Computed values

## 4H-silicon carbide, Ti substitutional on Si next to a C interstitial (Ti_Si–C_i), 4H polytype, charge +2, Cs symmetry, local vibrational mode: the 2nd highest of 2, mainly a stretch of Si-C, in a phonon gap
r²SCAN results
remark: its lab check passed, but had no case like this
wave number within the harmonic approximation: 657 1/cm
harmonic frequency with ¹³C substituted for ¹²C at the defect C atom: 648 1/cm
harmonic frequency with one ²⁸Si atom 1.88 Å from the defect's C replaced by ³⁰Si: 653 1/cm

## OH-terminated α-cristobalite SiO2(101) with 4.9 single Si-OH groups per nm², gain peak (mostly the bend of OH bonded to Si) in the infrared difference spectrum (after less before, reacting groups only, field normal to the surface, 20 cm-1 line width) of the step O-HfCl3* + NH3 → O-HfCl2(NH2)* + HCl (earlier: HfCl4 binds at O-H and loses Cl as HCl), in-plane cell area of 1.6 nm²
r2SCAN+rVV10 results
remark: such values missed their lab check in r2SCAN+rVV10; the product may have lower forms
wave number (harmonic): 1153 1/cm

## OH/H-terminated Ge(100)-(2×1) (one of each per dimer, all OH on the same side of the dimer row), band of the O-H stretch of OH bonded to Ge (the lower in wavenumber of 2 such; one mode per cell) at the reacting site after the step O-H* + HfCl4 → O-HfCl3* + HCl, in-plane cell area of 1.3 nm²
r2SCAN+rVV10 results
remark: the product may have lower forms
wave number (harmonic): 3702 1/cm
anharmonic frequency (Morse estimate): 3510 1/cm
harmonic band position after H → D exchange: 2695 1/cm

## H-terminated Si(111) (one H per surface Si atom), band of the Si-H stretch of SiH bonded to three Si (5 modes per cell) at the reacting site before the step Si-H* + SiMe3(NMe2) → Si-SiMe3* + HNMe2, in-plane cell area of 1.2 nm²
rev-vdW-DF2 results
intensity-weighted mean harmonic frequency: 2074 1/cm

## wurtzite GaN (P63mc), Ge on Ga's site next to interstitial H, charge 0, Cs symmetry, local vibrational mode: the 3rd highest of 3
RPBE at r2SCAN's lattice results
wave number within the harmonic approximation: 1235 1/cm

## AlN(10-10) passivated with one NH2 group on every outermost Al and one H atom on every outermost N, band of the Al-N stretch of NH2 bonded to Al and Hf (one mode per cell) at the reacting site after the step N-H* + Hf(NEtMe)4 → N-Hf(NEtMe)3* + HNEtMe, in-plane cell area of 0.9 nm²
rev-vdW-DF2 results
remark: the product may have lower forms
wave number (harmonic): 654 1/cm

## gaseous GaF3⁺, doublet, cation of: gallium trifluoride
ωB97X-D3(BJ) results
harmonic vibrational frequency of mode 1 of 6 (ascending order): 96 1/cm
harmonic vibrational frequency of mode 2 of 6 (ascending order): 156 1/cm
harmonic vibrational frequency of mode 3 of 6 (ascending order): 328 1/cm
harmonic vibrational frequency of mode 4 of 6 (ascending order): 387 1/cm
harmonic vibrational frequency of mode 5 of 6 (ascending order): 641 1/cm
harmonic vibrational frequency of mode 6 of 6 (ascending order): 858 1/cm

## gaseous GeH2I, name: iodogermyl radical
ωB97X-D3(BJ) results
harmonic vibrational frequency of mode 1 of 6 (ascending order): 270 1/cm
harmonic vibrational frequency of mode 2 of 6 (ascending order): 554 1/cm
harmonic vibrational frequency of mode 3 of 6 (ascending order): 629 1/cm
harmonic vibrational frequency of mode 4 of 6 (ascending order): 844 1/cm
harmonic vibrational frequency of mode 5 of 6 (ascending order): 2112 1/cm
harmonic vibrational frequency of mode 6 of 6 (ascending order): 2148 1/cm

## α-Al2O3(0001) (hydroxylated, bridging OH: 15.3 nm⁻²), band of the rock of SiH3 bonded to O (mixed with the bend of OH bonded to two Al; the higher in wavenumber of 2 such; one mode per cell) at the reacting site after the step O-H* + SiH3(NSi2H6) → O-SiH3* + disilazane, in-plane cell area of 1.4 nm²
rev-vdW-DF2 results
remark: such values missed their lab check in r2SCAN+rVV10; the product may have lower forms
wave number (harmonic): 774 1/cm

## 2H-tungsten disulfide (P63/mmc), C substitutional on S next to H at an interstitial site (C_S–H_i), 2H polytype, at the measured lattice, charge -1, C3v symmetry, local vibrational mode: the 2nd highest of 4, a bend or wag of H across its bond to C, 2-fold degenerate
HSE06 results
wave number within the harmonic approximation: 889 1/cm

## HZO (Pc), C substitutional on O next to H at an interstitial site (C_O–H_i), polar orthorhombic phase, Hf and Zr in alternate (001) planes, charge +3, at a 3-fold site of O, C1 symmetry, local vibrational mode: the 4th highest of 5
r²SCAN results
remark: its lab check passed, but had no case like this; the structure may be metastable in r2SCAN
wave number within the harmonic approximation: 957 1/cm
harmonic frequency with ¹³C substituted for ¹²C at the defect C atom: 934 1/cm
harmonic vibrational frequency with ¹⁸O substituted for ¹⁶O at an O site 1.44 Å from the defect C atom: 943 1/cm

## o-hafnium oxide (Pca21), F substitutional on O next to H at an interstitial site (F_O–H_i), charge 0, at a 3-fold site of O, C1 symmetry, local vibrational mode: the highest of 3
RPBE at r2SCAN's lattice results
wave number within the harmonic approximation: 1601 1/cm

## gaseous BeF2⁻, doublet, anion of: beryllium difluoride
ωB97X-D3(BJ) results
remark: the ion is at best metastable
harmonic vibrational frequency of mode 1 of 3 (ascending order): 286 1/cm
harmonic vibrational frequency of mode 2 of 3 (ascending order): 700 1/cm
harmonic vibrational frequency of mode 3 of 3 (ascending order): 1201 1/cm

## bare Ru(0001), band of the Mo-Cl stretch of Cl bonded to Mo (mixed with the Ru-O stretch of O bonded to Mo and Ru; one mode per cell) at the reacting site after the step MoO2Cl2 → MoO2Cl* + Cl*, 1.0 nm² cell
r2SCAN+rVV10 results
remark: such values missed their lab check in r2SCAN+rVV10; the product may have lower forms
wave number (harmonic): 402 1/cm

## gaseous BHBr2⁺, doublet, cation of: dibromoborane
ωB97X-D3(BJ) results
harmonic vibrational frequency of mode 1 of 6 (ascending order): 183 1/cm
harmonic vibrational frequency of mode 2 of 6 (ascending order): 613 1/cm
harmonic vibrational frequency of mode 3 of 6 (ascending order): 702 1/cm
harmonic vibrational frequency of mode 4 of 6 (ascending order): 716 1/cm
harmonic vibrational frequency of mode 5 of 6 (ascending order): 894 1/cm
harmonic vibrational frequency of mode 6 of 6 (ascending order): 2822 1/cm

## β-silicon nitride (P63/m), C substitutional on Si next to a P substitutional on Si (C_Si–P_Si), charge +1, Cs symmetry, local vibrational mode: the highest of 5, mainly a stretch of N-C
RPBE at r2SCAN's lattice results
wave number within the harmonic approximation: 1274 1/cm

## zinc-blende GaAs (F-43m), B on As's site, charge 0, C3v symmetry, local vibrational mode: the 2nd highest of 2
r²SCAN results
remark: less sure, as it changed much in a smaller cell
wave number within the harmonic approximation: 335 1/cm
harmonic vibrational frequency with the defect's ¹¹B replaced by ¹⁰B: 348 1/cm

## gaseous PHBr2⁺, doublet, cation of: dibromophosphine
ωB97X-D3(BJ) results
harmonic vibrational frequency of mode 1 of 6 (ascending order): 136 1/cm
harmonic vibrational frequency of mode 2 of 6 (ascending order): 443 1/cm
harmonic vibrational frequency of mode 3 of 6 (ascending order): 556 1/cm
harmonic vibrational frequency of mode 4 of 6 (ascending order): 627 1/cm
harmonic vibrational frequency of mode 5 of 6 (ascending order): 854 1/cm
harmonic vibrational frequency of mode 6 of 6 (ascending order): 2477 1/cm